Within r2SCAN meta-GGA, Al<sub>2</sub>La<sub>4</sub>Mg (R-3m) is found to have an unscreened plasma energy of the conduction electrons of 2.64 eV, a lowest principal unscreened plasma frequency of 2.52 eV, a lowest-energy plasmon of 11.38 eV, a Q<sub>LSP</sub> (−ε′/ε″) at 633 nm of 0.03, a solar energy absorption of an opaque layer of 41 % and a T<sub>lum</sub> (film thickness 10 nm) of 22 %.
Within r2SCAN+rVV10, ordered CsLaTe<sub>0.5</sub>S<sub>1.5</sub> (P3m1) is found to have an E_above_hull of 20 meV per atom, an E<sub>coh</sub> per atom of 4.79 eV per atom, a calculated density of 4.61 g/cm3 and a formation energy per atom including spin-orbit coupling of -2.066 eV per atom.